We ran ωB97M-V//ωB97X-D3(BJ) on the gas-phase dissociative electron attachment e⁻ + OiPr → MeCHO + CH3⁻ (parent molecule: isopropoxyl radical) (remark: not checked against measurements) and found that its minimum energy thermochemically required for the reaction at 0 K is 0.24 eV.

We ran ωB97M-V//ωB97X-D3(BJ) on the gas-phase dissociative electron attachment e⁻ + EtC≡CEt → CH3CH2CC + C2H5⁻ (parent molecule: 3-hexyne) (remark: not checked against measurements) and found that its minimum energy thermochemically required for the reaction at 0 K is 5.66 eV.

When dissociative electron attachment to gas-phase ZnF(NH2) yielding Zn(NH2)⁻ + F is calculated with B2GP-PLYP-D3(BJ)//ωB97X-D3(BJ) (remark: not checked against measurements), the minimum energy thermochemically required for the reaction at 0 K is 4.20 eV.

We ran B2GP-PLYP-D3(BJ)//ωB97X-D3(BJ) on the gas-phase ion-pair formation e⁻ + TiCl3(OSiMe3) → TiCl2(OSiMe3)⁺ (rearranged) + Cl⁻ + e⁻ (remark: not checked against measurements) and found that its minimum energy thermochemically required for the reaction at 0 K is 8.02 eV.